DFT results

compound & symmetry & case & functional & VBM depth below vacuum [eV] \\
\hline
calcium ferrate(IV) & P2$_{1}$/m & (1 0 1) face & r²SCAN & 4.6 \\